DFT results

According to LDA, the P_Sn defect in SnGe3 (space group P3m1, No. 156) (doped with 25% phosphorus) has a N(E) within ~0.4 eV of E_F of 0.229 states/eV per atom.

At the PBEsol level, the neutral Au_Sn defect (next to 3 Au and 3 Cu) in AuCuSn2 (space group P-6m2, No. 187) (32 atoms/cell) shows a N(E) within ~0.4 eV of E_F of 0.342 states/eV per atom.

At the PBE level, NiPtAs4 (space group P21/c, No. 14) shows a N(E) within ~0.4 eV of E_F of 0.195 states/eV per atom.

According to r²SCAN+SOC, the Cu_Ni defect in NiSi (space group Pmmn, No. 59) (on 1 of 16 sublattice sites) has a N(E) within ~0.4 eV of E_F of 0.291 states/eV per atom.

According to LDA, GaAlNAs (space group R3m) has a N(E) within ~0.4 eV of E_F of 0.156 states/eV per atom.

At the r²SCAN+D3(BJ) level, HfTa2C3 (space group I4/mmm, No. 139) shows a N(E) within ~0.4 eV of E_F of 0.275 states/eV per atom.

At the PBE level, a neutral Tl vacancy in RbTl2Bi (space group I4/mmm) (under -0.8% of biaxial strain in the (001) plane, 32-atom cell) shows a N(E) within ~0.4 eV of E_F of 0.288 states/eV per atom.

At the PBEsol level, the neutral Si_Sn defect (site 2 of 2) in GeSi2C2Sn (space group P3m1, No. 156) (36 atoms/cell) shows a N(E) within ~0.4 eV of E_F of 0.126 states/eV per atom.

At the PBE level, the N_C defect in Si4GeC3 (space group P-43m, No. 215) (doped with 8.33% nitrogen) shows a N(E) within ~0.4 eV of E_F of 0.066 states/eV per atom.

At the PBEsol level, the N_O defect in rutile VO2 (space group P42/mnm, No. 136) (on 1 of 16 sublattice sites) shows a N(E) within ~0.4 eV of E_F of 0.538 states/eV per atom, a near-E_F spin polarization of 66.74 %, a net spin magnetization integrated over the cell of 6.81 μ_B and a largest local spin magnetic moment μ_spin of 0.735 μ_B.

According to LDA, the Cu_Au defect in delta-AuSn (doped with 12.5% copper) has a N(E) within ~0.4 eV of E_F of 0.354 states/eV per atom.

At the PBE level, GeSi3C3Sn (space group Pmm2, No. 25) shows a N(E) within ~0.4 eV of E_F of 0.143 states/eV per atom.

According to PBE, Zr12MnNiTe4 (space group P-62m, No. 189) has a N(E) within ~0.4 eV of E_F of 0.798 states/eV per atom, a G_H of 58.95 GPa, a polycrystalline Young's modulus (Hill) of 150.8 GPa, an elastic stiffness c11 of 188.5 GPa, an elastic stiffness c12 of 82.61 GPa and an elastic stiffness c13 of 76.78 GPa.

According to SCAN, the Zn_Li defect (11-fold site) in Li2Si (space group R-3m, No. 166) (on 1 of 16 sublattice sites) has a N(E) within ~0.4 eV of E_F of 0.188 states/eV per atom.

At the r²SCAN level, the neutral Vac_N defect (next to 3 Nb and 3 V) in Nb2V2CN3 (space group Imm2, No. 44) (32 atoms/cell) (remark: doubtful) shows a N(E) within ~0.4 eV of E_F of 0.404 states/eV per atom.

According to PW91, Co2NiSi6 (space group P-3m1, No. 164) has a N(E) within ~0.4 eV of E_F of 0.228 states/eV per atom.

At the r²SCAN level, GaAlPSb (space group R3m, No. 160) shows a N(E) within ~0.4 eV of E_F of 0.032 states/eV per atom.

According to PBEsol, the Mg_Ni defect (next to 3 As and 3 Se) in Ni4As3Se5 (space group R3, No. 146) (on 1 of 8 sublattice sites) has a N(E) within ~0.4 eV of E_F of 0.464 states/eV per atom.

At the r²SCAN level, GdCoNi4 (space group Cmmm) shows a N(E) within ~0.4 eV of E_F of 0.805 states/eV per atom, a near-E_F spin polarization of -56.08 % and a largest local spin magnetic moment μ_spin of 6.713 μ_B.

At the PBEsol level, the neutral V_C defect (site 2 of 3) in Hf4WC5 (space group R-3m, No. 166) (30 atoms/cell) shows a N(E) within ~0.4 eV of E_F of 0.258 states/eV per atom.

According to r²SCAN, PdNiGe (space group Pmn21, No. 31) has a N(E) within ~0.4 eV of E_F of 0.361 states/eV per atom.

At the PBE level, the Tl_Sn defect in SnGe7 (space group Amm2, No. 38) (on 1 of 4 sublattice sites) shows a N(E) within ~0.4 eV of E_F of 0.138 states/eV per atom.

According to PBE, the neutral V_Si defect in fluorite-type NiSi2 (24 atoms/cell) has a N(E) within ~0.4 eV of E_F of 0.293 states/eV per atom.

At the r²SCAN level, Cr4Mo3WN8 (space group P-3m1) (remark: doubtful) shows a N(E) within ~0.4 eV of E_F of 0.631 states/eV per atom.

At the PBE level, the neutral N_C defect in Ti2CN (space group R-3m, No. 166) (28 atoms/cell) shows a N(E) within ~0.4 eV of E_F of 0.335 states/eV per atom.

According to PBE, Mg5S4Te (space group R-3m) has a N(E) within ~0.4 eV of E_F of 0.034 states/eV per atom.

According to PBEsol, the Co_Ni defect in NiAs-type NiTe (biaxial ε_∥ = +0.5% on (0001), doping level 1/16) has a N(E) within ~0.4 eV of E_F of 0.643 states/eV per atom.

According to r²SCAN, Ga6AsP2Sb3 (space group P31m, No. 157) has a N(E) within ~0.4 eV of E_F of 0.036 states/eV per atom and an E_mix (ref. Ga2AsSb and Ga2PSb, both P3m1) of -1.324 meV per atom.

At the r²SCAN+SOC level, P substituting for Se (next to 3 Ti) in a sheet of TaTi2Se6 (8.33% P) shows a N(E) within ~0.4 eV of E_F of 0.357 states/eV per atom.

At the r²SCAN+SOC level, LiAu2 (space group P-3m1) (under +1.2% of biaxial strain in the (0001) plane ({111} on the underlying cubic axes)) (remark: doubtful) shows a N(E) within ~0.4 eV of E_F of 0.224 states/eV per atom.

According to PBE, tetragonal WSi2 (space group I4/mmm) has a N(E) within ~0.4 eV of E_F of 0.129 states/eV per atom.

According to PBEsol, the neutral V_Ga defect (site 3 of 3) in InGaTe2 (space group Pm, No. 6) (24 atoms/cell) (remark: doubtful) has a N(E) within ~0.4 eV of E_F of 0.349 states/eV per atom.